Computed values

DD-r²SCANH gives IF₅ (space group Cmc2₁, No. 36) a theoretical band gap of 9.6 eV.